Simulation summary

We ran RPBE//r²SCAN+rVV10 on the reaction O(surface) + H2S(g) → S(surface) + H2O(g) on initially bare tetragonal SrTiO3(001), TiO2-ended, after replacing 7.4 O per nm² by S (simulation cell with a 1.21 nm² cross-section parallel to the surface) (remark: not checked against measurements; a rebuilt layer, which a real surface needn't reach) and found that its average reaction energy from zero to this coverage is 0.06 eV and its mean ΔE_rxn from 5.0 nm⁻² up to this coverage is 0.56 eV.